tetragonal MgIn2GeN4 (I-42m, no. 121) by OFR2 => mean atomic volume 14 Å3/atom